ThOs2B2 (Fddd, #70), (010) in-plane biaxial strain of +0.5%
functional: DFT-r2SCAN
density of states within about 0.2 eV of the Fermi level: 0.280 states/eV per atom
energy relative to the unstrained cell: 0.903 meV/atom
mean in-plane stress, positive in tension: 1.915 GPa